Computed values

formula & theory & ΔE vs. initial structure [eV] \\
\hline
Si: the Si(001) surface with 1 Cl, 3 Ge and 2 Si added, structure e6d4f8 & DFT (r2SCAN) & -0.28 \\